DFT results

CH3 adsorbed on Ni-terminated δ-Ni2Si(100) (axes b < a < c) precovered with 13.4 Si per nm² (1.05 nm² cell) was studied in optB88-vdW//rev-vdW-DF2 (remark: the same calculation in rev-vdW-DF2 missed its lab check on clean surfaces; the surface itself rearranges), where its E$_{ad}$ (negative = bound) equals -2.93 eV and its ΔE$_{ads}$ relative to the clean surface (positive = weaker adsorption) equals -0.82 eV.
Within r²SCAN, H trapped at a vacancy of N in Ta$_{4}$N$_{5}$ (tantalum nitride) (I4/m) (minimum-energy V_N site, H neighbors: 5 Ta) is found to have a smallest ħω of the three localized H modes in a rigid host lattice of 89 meV, a H vibrational energy ħω (middle of three modes, frozen host lattice) of 116 meV and a highest of the three localised-mode energies of hydrogen (frozen host) of 125 meV.
A loss peak (mostly the Ge-H stretch of GeH bonded to three Ge; the higher in wavenumber of 2 such) in the infrared difference spectrum (after less before, reacting groups only, field normal to the surface, 20 cm-1 line width) of the step BH3(g) → BH2* + H* (at two bonded surface atoms (bare Ge and bare Ge)) on otherwise H-covered Ge(110) (1.4 nm² cell) was studied in r2SCAN+rVV10 (remark: the product may have lower forms), where its ν̃_harm equals 2038 1/cm.
Vacancy-mediated Pt diffusion in VN (vanadium nitride) (P$\bar{6}$m2) (on the V sublattice, in a pair with one V vacancy) was studied in r²SCAN (remark: a structure wasn't relaxed in its final electronic state), where its Bader charge of Pt in the lowest-energy configuration equals 0.37 e, its local magnetic moment on Pt in the most stable configuration equals 0.01 μ_B, its relaxation volume in the lowest-energy state equals 3.8 Å³ and its shortest Pt–N interatomic distance in the most stable configuration equals 2.03 angstrom.
the aqueous conversion of [Ce(C3H6NO2)(H2O)6]²⁺ (distorted dodecahedral, doublet, ligand bound by 2 carboxyl O) to [Ce(C3H6NO2)(H2O)6]²⁺ (capped trigonal prismatic, doublet, ligand bound by 1 carboxyl O) (ligand, in any protonation state: β-alaninate) was studied in r2SCAN-D4/SMD//B3LYP-D4 with no outer waters (remark: not checked against measurements; Ce's f orbital was held fixed, which can move it by several kJ/mol), where its standard Gibbs energy difference (products − reactants) at 25 °C equals 4.4 kJ mol⁻¹.
Within HSE06, the Mg$_{C}$–Be$_{C}$ complex in diamond (C) (charge 0, spin 1, about C3v symmetry, nucleus: C with 4 C at 1.49 to 1.55 Å, 1.49 Å from the atom with the most spin, mean of 3 alike) is found to have an isotropic HFCC for ¹³C of -8.33 MHz, a ¹³C anisotropic hyperfine parameter b (A∥ = a + 2b) of 0.73 MHz, a Voronoi spin population of the atom of -0.004 electrons, a local s-channel spin population (PAW-sphere projection) of -0.003 electrons and a l = 1 component of the spin population in the atom's PAW sphere of -0.008 electrons.
Within rev-vdW-DF2, an ordered monolayer of the phosphonic acid C18H39O3P (R-PO(OH)2 → RPO3* + H2, R = octadecyl) on bare (111)-oriented platinum surface (coverage 5 molecules nm⁻², 1 per surface cell) (remark: this kind of calculation missed its lab check; such tilts were far too large) is found to have a cant angle of the chains from the surface normal of 32 °.
Within PBEsol, amorphous Ru$_{50}$Ta$_{50}$ (a-Ru$_{50}$Ta$_{50}$) (liquid-quenched) (remark: a learned potential made the glass) is found to have a minimum Ru–Ru nearest-neighbour separation of 2.50 angstrom, a minimum Ru–Ta pair distance r$_{min}$ of 2.33 angstrom and a minimum Ta–Ta nearest-neighbour separation of 2.57 angstrom.